At the transition-state theory on rev-vdW-DF2//r2SCAN+rVV10 level, the reaction O-[C6H15Si]* + Ru(EtCp)2 → O-Ru(EtCp)* + [C6H15Si]EtCp (Ru(EtCp)2 = bis(ethylcyclopentadienyl)ruthenium) at a full inhibitor layer of butyl(dimethylamino)dimethylsilane (bound by SiMe2(nBu)(NMe2) + H* → SiC6H15* + C2H7N; 2.1 per nm²) on non-crystalline SiO$_2$ with 4.1 surface OH groups per square nanometer (at a gas pressure of 10 Pa, in a 1.45 nm² simulation cell) (remark: not checked against measurements; from a constrained structure, not a true saddle; one patch of a glass that a learned potential made; the final products' energy is unknown; the slab has a lower form; with estimated vibrations) shows a log10 of the site-normalised net rate (s⁻¹) at 150 °C, parallel reactions not considered of -47.3, a log10 of the site-normalised net rate (s⁻¹) at 250 °C, parallel reactions not considered of -38.9 and a log10 of the site-normalised net rate (s⁻¹) at 350 °C, parallel reactions not considered of -33.2.
According to rev-vdW-DF2, an ordered monolayer of the carboxylic acid C11H5F17O2 (R-COOH → RCOO* + ½ H2, R = 1H,1H,2H,2H-perfluorodecyl) on bare TiN(100) surface (molecules packed at 3.2 per nm², 2 to a cell) has a number of gauche dihedrals in the tail chains of 0 per cell, an average number of bonds anchoring the adsorbate to the surface of 2 per molecule and an average O–Ti bond length (molecule–surface) of 2.08 Å.
At the PBEsol level, the wurtzite polymorph of AlN with P substituting for 2.08 of every 100 anions (no external stress, supercell composition Al$_{48}$PN$_{47}$) (remark: the same calculation in r2SCAN+rVV10 missed its lab check) shows an ε$_{xx}$^∞ (x ⊥ c) of 4.66 and a high-frequency dielectric constant parallel to the c axis of 4.91.
According to ωB97M-V/SMD//B3LYP-D4 with no outer waters, the neutral complex [Co(C$_4$H$_4$O$_4$)(H$_2$O)$_5$] in water (octahedral, quartet, ligand bound by 1 carboxyl O; ligand, in any protonation state: succinate) has a HOMO eigenvalue of -9.806 eV, a LUMO level (possibly a diffuse orbital) of 0.603 eV, an implicit solvation energy of -216.5 kJ/mol and a molecular electric dipole moment of 14.86 D.
At the ωB97M-V//r2SCAN+rVV10 level, the reaction C3H7O* + H* → iPrOH at a full inhibitor layer of isopropanol (bound by iPrOH + OH* → C3H7O* + H2O; 5.0 per nm²) on non-crystalline HfO$_2$ with 6.7 surface OH groups per square nanometer (1.19 nm² supercell) (remark: r2SCAN+rVV10 missed its lab check on layers' densities and losses; one patch of a glass that a learned potential made) shows an E$_a$ of 0.63 eV, an energy of reaction to the adsorbed products of 0.15 eV, an energy of reaction to the separated products of 1.26 eV and a desorption energy of the gaseous by-product of 1.11 eV.
At the r2SCAN level, H interstitial in amorphous In-Ga-Zn-O (In:Ga:Zn = 2:2:1) (q = +1, O–H group with O–Ga = 1.96 Å, O–In = 2.37, 2.40 Å, H···O = 2.23 Å to the next O) (remark: a learned potential made the glass; this method's wavenumbers just missed their lab check) shows a harmonic O–H stretch wavenumber of 3583 cm^-1, an O-H bond length of 0.976 Å and a Bader charge on H of 0.61 e.
According to HSE06 (partly with r2SCAN force constants) + T-matrix and Boltzmann transport, a hafnium dopant on a silicon site in 4H-silicon carbide (4H structure, k site of the Si sublattice, charge state 0, n$_{def}$ = 1e20 cm⁻³, isotropic average) (remark: the same calculation in r2SCAN missed its lab check; from a small supercell, whose images affect the defect strongly) has a lattice thermal conductivity at 300 K with defect scattering from the mass difference only of 149 W/(m·K) and a lattice thermal conductivity κ$_L$ at 300 K including only the force-constant perturbation of the defect of 255 W/(m·K).
According to transition-state theory with Eckart tunneling on PW6B95-D3(BJ)//ωB97X-D3(BJ), the gas-phase ligand exchange SiCl4 + BH3 → SiHCl3 + BH2Cl (remark: not checked against measurements) has a log₁₀[k$_∞$(100 °C)/(cm³ molec⁻¹ s⁻¹)] of -19.8, a log₁₀[k$_∞$(200 °C)/(cm³ molec⁻¹ s⁻¹)] of -18.3, a log₁₀[k$_∞$(300 °C)/(cm³ molec⁻¹ s⁻¹)] of -17.3 and a log₁₀[k$_∞$(400 °C)/(cm³ molec⁻¹ s⁻¹)] of -16.6.